Mn₂Si₂Sm in I4/mmm was studied in r2SCAN, where its first-neighbor distance r(Si–Si) equals 2.43 angstrom, its first-neighbor distance r(Mn–Si) equals 2.47 angstrom and its first-neighbor distance r(Sm–Si) equals 3.13 angstrom.
Within r2SCAN, IrKO₃ in Pn3̄ is found to have a density of states at the Fermi energy including spin-orbit interaction of 0.42 per eV per atom and an atomization energy per atom with SOC of 4.40 eV atom⁻¹.
Within r2SCAN+rVV10, C14H12CdN4OS2 in C2/c is found to have a number of electrons in occupied 4d states per Cd atom of 10, an occupied Cd 4d band centre relative to the VBM of -7.56 eV, a number of electrons in occupied 2p states per C atom of 2.7, an occupied C 2p band centre relative to the VBM of -5.14 eV, a number of electrons in occupied 2p states per O atom of 4.4 and an occupied O 2p band centre relative to the VBM of -5.27 eV.
NPd₂Ti₄ in Fd3̄m was studied in r2SCAN, where its first-neighbor distance r(Ti–N) equals 2.15 angstrom and its first-neighbor distance r(Ti–Pd) equals 2.56 angstrom.